First-principles data

Ti₂VPd (P4₂/mmc, #131) / r2SCAN+SOC / orbital moment per V atom (M ∥ c): -0.027 Bohr magnetons / orbital contribution to the V magnetic moment with spins oriented along the a axis: -0.019 Bohr magnetons
CaLa₈Rh₄ (C2/m, #12) / DFT (r2SCAN) / elastic tensor component C11: 50.2 GPa / elastic tensor component C12: 23.1 GPa / elastic tensor component C13: 17.8 GPa / elastic tensor component C22: 59.7 GPa / elastic tensor component C23: 26.9 GPa / elastic tensor component C33: 45.2 GPa
Y₂Ir₅InGa₂ (P4/mbm, #127) / DFT (r2SCAN) / average partial charge on yttrium by Bader partitioning: 1.81 e / average partial charge on iridium by Bader partitioning: -1.04 e / average partial charge on indium by Bader partitioning: 0.70 e / average partial charge on gallium by Bader partitioning: 0.44 e
Rb₃Pb₂PaS₆ (C2/m, #12) / DFT (r2SCAN) / non-SOC r2SCAN band gap: 1.86 eV
bromellite (beryllium oxide) / DFT (r2SCAN) / m* of holes parallel to the (001) plane: 2.7 m₀ / hole mass parallel to the c-axis: 1.1 m₀
WNiB₂ (Pnma, #62) / DFT (r2SCAN) / worst-axis resistivity scaling figure of merit ρ0 × λ: 22.2 ×10⁻¹⁶ Ω m²
In₄Bi (P3̄m1, #164) / r2SCAN+rVV10 / N(EF) including spin-orbit coupling: 0.47 per eV per atom
C₇H₅F₂NO (P2₁, #4) / r2SCAN+rVV10 / average Bader volume of C: 9.4 Å^3 / average Bader volume of H: 5.3 Å^3 / average Bader volume of O: 16.7 Å^3 / average Bader volume of N: 13.6 Å^3 / average Bader volume of F: 15.1 Å^3
V6FeSi (Pm-3) / DFT (r2SCAN) / main component Vzz of the EFG tensor at V: -3.62 ×10²¹ V/m² / EFG asymmetry parameter η at the V site: 0.99 / abs(CQ) for V: 4.56 MHz / highest pure quadrupole resonance frequency of vanadium: 0.873 MHz / main component Vzz of the EFG tensor at Fe: 0.00 ×10²¹ V/m² / main component Vzz of the EFG tensor at Si: 0.00 ×10²¹ V/m²
Sc3Nb (I4/mmm) / DFT (r2SCAN) / interband ε2 at 3 eV: 11 / interband ε2 at 5 eV: 5.4
SrGaGeH (P3m1, #156) / DFT (r2SCAN) / occupation n_4s per Ga atom: 1.1 / occupied Ga 4s band centre relative to the VBM: -7.34 eV / occupation n_4p per Ga atom: 2.2 / occupied Ga 4p band centre relative to the VBM: -3.85 eV / occupation n_4s per Ge atom: 1.3 / occupied Ge 4s band centre relative to the VBM: -8.37 eV
Mn2MoSe4 (P1) / DFT (r2SCAN) / elastic tensor component C44: 13.0 GPa / elastic tensor component C55: 12.6 GPa / elastic tensor component C66: 14.2 GPa / elastic tensor component C14: 1.0 GPa / elastic tensor component C15: -0.4 GPa / elastic tensor component C16: -2.4 GPa
Yb3Ge8 (P-1) / DFT (r2SCAN) / occupation n_5d per Yb atom: 1.9 / occupied Yb 5d band center relative to the Fermi level: -4.08 eV / occupation n_4f per Yb atom: 13.7 / occupied Yb 4f band center relative to the Fermi level: -0.32 eV / occupation n_4s per Ge atom: 1.3 / occupied Ge 4s band center relative to the Fermi level: -8.46 eV
Tl₃Sr₂NpSe₆ (C2/m, #12) / r2SCAN+rVV10 / V/N: 31 Å3/atom
ordered Rb₀.₈Na₀.₂At (R3̄m, #166) / r2SCAN+rVV10 / average partial charge on rubidium by Bader partitioning: 0.80 e / average partial charge on sodium by Bader partitioning: 0.87 e / average partial charge on astatine by Bader partitioning: -0.82 e
LaScIn6 (P4/mmm) / DFT (r2SCAN) / worst-axis resistivity scaling figure of merit ρ0 × λ: 13.9 ×10⁻¹⁶ Ω m²
HfAgAuZn (F4̄3m, #216) / DFT (r2SCAN) / bulk modulus B: 142 GPa
Sn₄TeSe₄ (I4/m, #87) / r2SCAN+rVV10 / calculated band gap including spin-orbit coupling: 0.00 eV
CaMnTi(PO₄)₃ (Cc, #9) / r2SCAN+U / net spin moment: 0.2 μ_B/atom
TaNb₂WSe₈ (Imm2, #44) / r2SCAN+rVV10 / nearest-neighbour bond length d(W–Se): 2.55 Å / nearest-neighbour bond length d(Ta–Se): 2.58 Å / nearest-neighbour bond length d(Nb–Se): 2.59 Å
Y₄Rh (I4₁/amd, #141) / DFT (r2SCAN) / average Bader volume of Y: 27.2 Å^3 / average Bader volume of Rh: 39.7 Å^3
SrNi (Cmcm, #63) / DFT (r2SCAN) / nearest-neighbour spacing d(Ni–Ni): 2.26 Å / nearest-neighbour bond length d(Sr–Ni): 3.00 Å
Cu3Au-type Ni₃Sn / DFT (r2SCAN) (remark: metallic, and in good metals electrons carry most of the heat) / κe (Wiedemann–Franz, 300 K): 20 W/mK / bulk modulus divided by modulus of rigidity: 2.17 / longitudinal acoustic velocity: 5.56 km/s / transverse sound velocity: 2.97 km/s / mean sound speed: 3.32 km/s / ΘD: 426 K / theoretical minimum κL: 1.2 W/mK
PbMoCl₆ (C2/c, #15) / hybrid DFT (HSE06) / calculated minimum vertical gap between the valence and conduction bands: 1.56 eV